Relaxed structures from a DFT study of the reaction Al(CH3)3* → Al(CH3)2* + CH3* on Al/Sc-terminated Al3Sc(111) precovered with 3.0 (Cp) per nm²

They can include metastable forms and reference structures, such as a clean host or a free molecule. Learned potentials proposed many of the starting structures, and made any amorphous part.

A slab (Al84C30H30Sc28), relaxed in rev-vdW-DF2 with the first 56 atoms held:
172
Lattice="15.3199 0 0 -7.66 13.2674 0 0 0 25" pbc="T T F"
Sc 0 0 6
Al 7.66 0 6
Al 2.736 0.948 6
Al 10.396 0.948 6
Sc 5.471 1.895 6
Al 13.131 1.895 6
Al 0.547 2.843 6
Al 8.207 2.843 6
Al 3.283 3.791 6
Sc 10.943 3.791 6
Al -1.641 4.738 6
Al 6.019 4.738 6
Sc 1.094 5.686 6
Al 8.754 5.686 6
Al -3.83 6.634 6
Al 3.83 6.634 6
Al -1.094 7.581 6
Sc 6.566 7.581 6
Al 1.641 8.529 6
Al 9.301 8.529 6
Sc -3.283 9.477 6
Al 4.377 9.477 6
Al -0.547 10.424 6
Al 7.113 10.424 6
Al -5.471 11.372 6
Sc 2.189 11.372 6
Al -2.736 12.32 6
Al 4.924 12.32 6
Al 6.019 0.316 8.364
Al 13.678 0.316 8.364
Al 1.094 1.264 8.364
Sc 8.754 1.264 8.364
Al 3.83 2.211 8.364
Al 11.49 2.211 8.364
Sc -1.094 3.159 8.364
Al 6.566 3.159 8.364
Al 1.641 4.107 8.364
Al 9.301 4.107 8.364
Sc 4.377 5.054 8.364
Al 12.037 5.054 8.364
Al -0.547 6.002 8.364
Al 7.113 6.002 8.364
Al 2.189 6.95 8.364
Sc 9.848 6.95 8.364
Al -2.736 7.897 8.364
Al 4.924 7.897 8.364
Sc 0 8.845 8.364
Al 7.66 8.845 8.364
Al -4.924 9.793 8.364
Al 2.736 9.793 8.364
Al -2.189 10.74 8.364
Sc 5.471 10.74 8.364
Al 0.547 11.688 8.364
Al 8.207 11.688 8.364
Sc -4.377 12.636 8.364
Al 3.283 12.636 8.364
Sc 12.012 0.634 10.732
Al -0.572 1.611 10.739
Sc 2.163 2.536 10.694
Sc 7.672 4.438 10.69
Sc -2.183 6.324 10.699
Sc 3.293 8.2 10.72
Sc 8.771 10.133 10.723
Sc -1.095 11.997 10.69
Al 4.384 0.684 10.794
Al 7.082 1.577 10.817
Al 9.824 2.538 10.836
Al 4.925 3.454 10.806
Al 12.55 3.467 10.783
Al 0 4.431 10.816
Al 2.738 5.348 10.839
Al 10.421 5.356 10.797
Al 0.555 7.244 10.797
Al 8.199 7.286 10.796
Al -4.359 8.232 10.808
Al 6.044 9.141 10.792
Al -1.658 9.178 10.792
Al 1.118 10.12 10.794
Al -3.813 11.085 10.849
Al 3.821 11.064 10.82
Al 6.538 11.977 10.755
Al 1.612 12.935 10.825
Al -5.96 12.971 10.76
Al 5.48 6.3 10.851
Sc 0.012 0.016 13.039
Al -1.695 4.662 13.028
Al 8.82 5.737 13.007
Al -1.085 7.659 13.046
Al 9.354 8.495 13.05
Al 4.474 9.5 13.034
Al -0.483 10.394 13.026
Al 10.268 0.931 13.058
Al 13.195 1.887 13.146
Al 0.486 2.779 13.097
Al 8.057 2.788 13.115
Al 3.369 3.739 13.134
Al 5.964 4.626 13.124
Al 3.831 6.547 13.113
Al 11.459 6.661 13.108
Al 1.576 8.506 13.058
Al -5.484 11.505 13.138
Al 5.017 12.318 13.138
Al -2.73 12.543 13.088
Al 7.587 0.072 13.201
Al 7.104 10.498 13.161
Al 2.753 0.992 13.265
Sc 10.899 3.749 13.608
Sc 1.034 5.655 13.593
Sc 6.593 7.573 13.598
Sc -3.28 9.565 13.583
Sc 2.239 11.341 13.623
Sc 5.442 1.941 14.359
C 10.389 2.48 15.745
H -0.698 3.794 15.674
C 0.011 4.619 15.687
C -0.302 6.003 15.733
H -1.301 6.433 15.744
C 7.278 6.444 15.742
C -2.296 10.558 15.681
H 4.678 10.731 15.734
C -3.663 10.946 15.683
C 3.613 10.948 15.737
H -1.449 11.239 15.651
H -4.04 11.966 15.678
H 10.012 1.463 15.766
C 11.744 2.888 15.85
H 1.948 3.535 15.85
H 8.49 3.635 15.773
C 9.576 3.643 15.756
C 1.419 4.483 15.795
H 7.808 5.5 15.755
C 5.871 6.612 15.821
C 7.877 7.731 15.783
H 8.944 7.922 15.83
H 2.669 8.92 15.755
C -4.45 9.775 15.832
C 2.556 10.001 15.756
C 11.765 4.307 15.925
C 10.426 4.772 15.876
C 1.976 5.785 15.933
H 5.144 5.807 15.886
C 0.912 6.721 15.894
C 5.6 8.001 15.893
C -3.57 8.664 15.943
C 6.842 8.695 15.873
C -2.241 9.149 15.853
H -5.531 9.77 15.944
C 1.335 10.71 15.904
C 3.045 12.241 15.854
H 3.619 13.159 15.949
H 12.605 2.229 15.952
H 10.106 5.804 15.987
H 0.992 7.793 16.043
H 4.625 8.448 16.047
H -1.335 8.562 15.97
H 6.978 9.769 15.995
H 0.356 10.259 16.03
C 1.634 12.094 15.964
H -2.679 4.923 16.096
H 3.021 6.021 16.112
H -3.857 7.632 16.13
H 0.911 12.89 16.123
H 3.283 1.092 16.528
C 4.282 1.523 16.521
C 4.594 2.908 16.501
C 6.003 3.042 16.539
H 3.884 3.728 16.507
C 5.505 0.804 16.572
C 6.568 1.743 16.579
H 6.542 3.982 16.596
H -2.054 12.994 16.648
H 7.628 1.516 16.653
